Formula, Symmetry, Functional, Remark, Largest atomic moment [μB], Magnetisation [T], Lead of parallel spins over the best other order [meV per magnetic atom]
NiPtGeO5, P-3, r2SCAN+U, the magnetic order is undecided, 1.69, 0.10, -1
cubic CoSc2Se4, Fd-3m, r2SCAN+rVV10, -, 2.40, 0.00, -23.9